* HfZrSe2Te2, sheet, +2.4% biaxial strain in its plane: revPBE (remark: doubtful: the gap is so narrow that the bands may be crossed or inverted) calculated lowest direct band-gap energy E_dir 0.149 eV
* Ge2Sc2Te5 [P-3m1], -1% biaxial strain in the (0001) plane: DFT (LDA) calculated lowest direct band-gap energy E_dir 0.654 eV